We ran r2SCAN+SOC on neutral antisite zirconium on the tellurium sublattice (next to 4 Zr) in a sheet of zirconium tritelluride (supercell size: 32 atoms, chemical potential limit: Te-rich) (remark: doubtful: it includes the strain energy of another functional's geometry) and found that its ΔEf is 5.04 eV.
We ran DFT (LDA) on a neutral tellurium-site vacancy in rhombohedral Y₂PTe (#166) (28-atom host supercell, chemical potentials taken from the elemental phases) (remark: doubtful: it includes the strain energy of another functional's geometry) and found that its ΔEf is 4.13 eV.
When a neutral antimony-site vacancy in zinc blende indium(III) antimonide (#216) (supercell size: 32 atoms, chemical potential limit: Sb-rich) is calculated with DFT (r2SCAN), the ΔEf is 2.95 eV.
When a neutral gold-site vacancy in tetragonal AuAgCu₂ (#123) (32-atom host supercell, chemical potentials taken from the elemental phases) is calculated with vdW-DF-cx (remark: doubtful: it includes the strain energy of another functional's geometry), the ΔEf is 1.90 eV.
When a neutral chromium-site vacancy in trigonal chromium(III) iodide (#162) (supercell size: 24 atoms, chemical potential limit: Cr-rich) is calculated with r2SCAN+rVV10, the ΔEf is 4.26 eV.
We ran hybrid DFT (HSE06) on a neutral selenium self-interstitial in rhombohedral Cr₃GaTiSe₈ (#160) (26-atom host supercell, chemical potentials taken from the elemental phases) (remark: doubtful: it includes the strain energy of another functional's geometry) and found that its ΔEf is 2.06 eV.
When a neutral tin-site vacancy in hexagonal SrRh₆Sn₃As (#187) (33-atom host supercell, chemical potentials taken from the elemental phases) is calculated with hybrid DFT (HSE06) (remark: doubtful: it includes the strain energy of another functional's geometry), the ΔEf is 3.81 eV.
When a neutral thallium-site vacancy in tetragonal thallium(I) periodate (#88) (24-atom host supercell, chemical potentials taken from the elemental phases) is calculated with GAM, the ΔEf is 3.87 eV.
When neutral antisite sulfur on the lead sublattice in trigonal PbCdSnS₃ (#156) (24-atom host supercell, chemical potentials taken from the elemental phases) is calculated with DFT (PBEsol), the ΔEf is 1.70 eV.
We ran DFT (r2SCAN) on a neutral boron interstitial defect in hexagonal CoNi₇ (#187) (supercell size: 24 atoms, chemical potential limit: Ni-rich) and found that its ΔEf is 0.64 eV.
When a neutral Cd vacancy (next to 1 Se and 3 Te) in Cd4Hg2Se3Te3 (Pm) (24-atom cell, from the pure elements) is calculated with optPBE-vdW (remark: doubtful: it includes the strain energy of another functional's geometry), the ΔEf is 1.76 eV.
When a neutral C-on-As antisite in Hf4InC2As (P-6m2) (32-atom cell, from the pure elements) is calculated with SCAN+rVV10 (remark: doubtful: it includes the strain energy of another functional's geometry), the ΔEf is 3.05 eV.
When a neutral Ti interstitial in Ti5Co3 (P63/mcm) (32-atom cell, Co-rich) is calculated with DFT (PBEsol), the ΔEf is 2.23 eV.
We ran DFT (PBEsol) on a neutral niobium self-interstitial in monoclinic ordered Y₃Ta₀.₅Nb₀.₅O₇ (#12) (44-atom host supercell, chemical potentials taken from the elemental phases) and found that its ΔEf is 2.90 eV.
We ran SCAN on neutral antisite tin on the germanium sublattice (site 6 of 7) in orthorhombic SnGe₁₃ (#44) (supercell size: 28 atoms, chemical potential limit: Ge-rich) (remark: doubtful: it includes the strain energy of another functional's geometry) and found that its ΔEf is 0.01 eV.
When a neutral Cu vacancy in RuCuAl6 (P2/m) (32-atom cell, from the pure elements) is calculated with hybrid DFT (HSE06) (remark: doubtful: it includes the strain energy of another functional's geometry), the ΔEf is 0.71 eV.
We ran DFT (r2SCAN) on a neutral antimony-site vacancy in tetragonal ordered In₀.₂₅Ga₀.₂₅Al₀.₅Sb (#111) (32-atom host supercell, chemical potentials taken from the elemental phases) and found that its ΔEf is 0.41 eV.
When neutral antisite zinc on the iridium sublattice in cubic YIrZn₄ (#216) (24-atom host supercell, chemical potentials taken from the elemental phases) is calculated with DFT (PBEsol), the ΔEf is 2.65 eV.
We ran hybrid DFT (HSE06) on a neutral fluorine-site vacancy (site 1 of 4) in monoclinic Cs₂PaF₇ (#15) (40-atom host supercell, chemical potentials taken from the elemental phases) (remark: doubtful: it includes the strain energy of another functional's geometry) and found that its ΔEf is 4.58 eV.
When a neutral Rh vacancy in TaIrRh (P63/mmc) (36-atom cell, from the pure elements) is calculated with DFT (r2SCAN), the ΔEf is 0.89 eV.
We ran BLYP on a neutral zinc-site vacancy in a sheet of ZIS (28-atom host supercell, chemical potentials taken from the elemental phases) (remark: doubtful: it includes the strain energy of another functional's geometry) and found that its ΔEf is 3.76 eV.
When a neutral oxygen interstitial defect in orthorhombic Ga₅AlN₆ (#25) (48-atom host supercell, chemical potentials taken from the elemental phases) is calculated with r2SCAN+rVV10, the ΔEf is 1.73 eV.
We ran SOGGA on neutral antisite zinc on the vanadium sublattice in tetragonal V₂Ir₃Zn (#123) (24-atom host supercell, chemical potentials taken from the elemental phases) (remark: doubtful: it includes the strain energy of another functional's geometry) and found that its ΔEf is 0.75 eV.
When neutral antisite antimony on the indium sublattice (site 5 of 5) in triclinic ordered In₀.₆₂₅Al₀.₃₇₅As₀.₇₅Sb₀.₂₅ (#1) (32-atom host supercell, chemical potentials taken from the elemental phases) is calculated with AM05 (remark: doubtful: it includes the strain energy of another functional's geometry), the ΔEf is 1.67 eV.